DFT results

At the r2SCAN meta-GGA level, the (11-20) surface of Ni3CuSn2 (P-6m2) (6.5 Å film) shows a workfunction of 4.58 eV.
According to PBE+D3(BJ), an ultrathin sheet of MoPBr (P63mc, #186) (2 monolayers) has a mean distance to the closest neighbouring atom of 2.497 Å, an out-of-plane distance between the outermost atoms of 9.656 Å and a mean spacing of neighbouring layers of 6.235 Å.
At the HSE06@PBE level, the (0001) surface of SiGe (R-3m) (6.4 Å film, hydrogen-capped) shows a calculated min. direct gap of 2.162 eV.
At the DFT (PBEsol) level, P at the O position (next to 2 Ti) in macedonite (PbTiO3) (16.7% P-doped, under +2% (001) epitaxial strain) shows a c-axis lattice parameter of 4.976 Å, a mean dopant-site bond length (CN = 2) of 2.367 Å and a change in average atomic volume of 23.34 %.
At the DFT (PBEsol) level, the (100) MgCu2SnSe4 surface (C2/m, #12) (t_film = 12.6 Å) shows a workfunction of 5.60 eV.
According to DFT (PBE), the (0001) surface of Pt2Si3 (P63/mmc) (6.0 Å film) has a mean distance to the closest neighbouring atom of 2.423 Å, a film thickness (nucleus to nucleus) of 4.036 Å and a minimum nearest-neighbour distance of 2.365 Å.
At the DFT (PBEsol) level, the (010) NiSi surface (Pmmn, #59) (t_film = 9.8 Å) shows a DOS at EF of 0.363 states/eV per atom.
At the DFT (PBEsol) level, NaLiNb2O6 (R3, #146) shows a ΔE_mix vs. R3c LiNbO3 and R3c NaNbO3 of 16.66 meV per atom.
At the r2SCAN meta-GGA level, Cd substituting for Na in NaLuS2 (R-3m) (1 in 7) shows a unit-cell parameter a of 3.870 Å, a mean dopant-site bond length (CN = 6) of 2.848 Å and a change in average atomic volume of -0.314 %.
At the r2SCAN meta-GGA level, a neutral Zn vacancy in ZnS (I-4m2) (under -1.2% of biaxial strain in the (001) plane, 32-atom cell) (remark: doubtful: the moment doesn't fit the electron count, so bands are partly filled on this k-mesh) shows a net spin magnetic moment per cell of 0.889 μB and a maximum site-projected spin moment of 0.107 μB.
According to DFT (PBE), Mg at the Mn position in ilmenite-type MnNiO3 (25% Mg-doped) (remark: not the ground state) has a net spin magnetic moment per cell of 15 μB and a maximum site-projected spin moment of 2.898 μB.
According to DFT (PBEsol), the (11-20) surface of HgCd2ZnO4 (P3m1) (3.5 Å film) has a conduction band minimum below the vacuum level of 4.18 eV.
At the rev-vdW-DF2 level, a sheet of InGa5Te6 (Cm) (2 layers) shows a VBM depth below vacuum of 5.12 eV.
According to MACE-MPA-0 (machine-learned potential), the (100) MoP2 surface (C2/m, #12) (t_film = 7.4 Å) has a surface formation energy of 1.50 J/m².
According to RPBE, Sn substituting for Hf in HfTi2N3 (P-3m1) (1 in 4) has a DOS near EF (about ±0.4 eV) of 0.380 states/eV per atom.
At the PET-OMat-S (machine-learned potential) level, the (010) Ge2BiSbTe5 surface (Cm, #8) (t_film = 12.3 Å) shows a surface formation energy of 0.06 J/m².
According to DFT (PBE), the (0001) surface of hcp Ag (P63/mmc) (12.1 Å film) has a mean distance to the closest neighbouring atom of 2.922 Å, a film thickness (nucleus to nucleus) of 9.521 Å and a minimum nearest-neighbour distance of 2.920 Å.
At the DFT (PBE) level, a neutral As-on-Sb antisite defect in Al2AsSb (R3m, #160) (28-atom simulation cell, with respect to the elemental phases) shows an E_f of -0.73 eV.
At the DFT (PBEsol) level, Sn at the Ga position (site 1 of 2) in InGa2Al2As5 (R3m, #160) (25% Sn-doped) (remark: doubtful) shows a net spin magnetic moment per cell of 0.362 μB and a maximum site-projected spin moment of 0.052 μB.
At the EAM (force field) level, Pt4Ni3 (Cm, #8) shows an isotropic shear modulus μ (Hill approximation) of 56.13 GPa and an E_VRH of 155.1 GPa.
According to WC, the (010) monoclinic ZrO2 surface (t_film = 10.4 Å) has a conduction band minimum below the vacuum level of 0.81 eV. Experimentally, ZrO2 (phase not stated) has an electron affinity of 2.07 eV.
According to HSEsol, BaCaW2O8 (I-4) has a calculated largest gap near EF of 5.808 eV and a calculated occupied-unoccupied gap of 5.808 eV.
According to PET-MAD-S 1.6 (machine-learned potential), LiCuClBr (P3m1, #156) has a volume per atom of 21.4 Å3/atom.
At the HSE06 hybrid DFT level, the (100) MgTe3 surface (P-421m, #113) (t_film = 3.9 Å) shows a calculated energy band gap of 1.62 eV.